Simulation summary

The (10-12) surface of Ca₂VO₃ (space group P-3m1, #164) was studied in r2SCAN+U, where its specific surface energy equals 0.92 J m⁻². The (31-1) surface of Y₂C₂Te (space group C2/c, #15) was studied in r²SCAN, where its specific surface energy equals 0.59 J m⁻². The (50-52) surface of HoRh6Ge4 (space group P-6m2) was studied in r²SCAN, where its specific surface energy equals 1.78 J m⁻². Within r²SCAN, the (0001) surface of YAl₃Ge₃ (space group R-3, #148) is found to have a specific surface energy of 0.91 J m⁻². Within PBEsol, the (110) surface of zinc-blende AlAs (space group F-43m) is found to have a specific surface energy of 0.81 J m⁻². Within r²SCAN, the (10-11) surface of Sr₃CdIrO₆ (space group R-3c, #167) is found to have a specific surface energy of 1.20 J m⁻². Within PBEsol, the (013) surface of Sc₇Al₃ (space group Immm, #71) is found to have a specific surface energy of 1.48 J m⁻². Within r²SCAN, the (103) surface of Ag₂HgGeSe₄ (space group I-4, #82) is found to have a specific surface energy of 0.31 J m⁻². The (100) surface of rock-salt MgS (space group Fm-3m, #225) was studied in r2SCAN+rVV10, where its specific surface energy equals 0.63 J m⁻². The (11-20) surface of Fe₂Co₃Al (space group P-3m1, #164) was studied in r²SCAN, where its specific surface energy equals 2.65 J m⁻². The (501) surface of In₅SnSb₃Te (space group C222₁, #20) was studied in r2SCAN+rVV10, where its specific surface energy equals 0.55 J m⁻². Within r²SCAN, the (011) surface of La₂SiO₅ (space group P2₁/c, #14) is found to have a specific surface energy of 0.94 J m⁻². The (121) surface of ordered In₂Se₀.₅S₂.₅ (space group Pmmn, #59) was studied in r2SCAN+rVV10, where its specific surface energy equals 0.47 J m⁻². Within r²SCAN, the (001) surface of Ba₃Ta₂O₈ (space group I4₁/a, #88) is found to have a specific surface energy of 0.68 J m⁻². Within r²SCAN, the (107) surface of Sr3Cu4Zn4 (space group Immm) is found to have a specific surface energy of 0.76 J m⁻². The (021) surface of Hg₂SiF₅ (space group Cm, #8) was studied in r2SCAN+rVV10 (remark: perhaps lowered by a distortion), where its specific surface energy equals 0.32 J m⁻².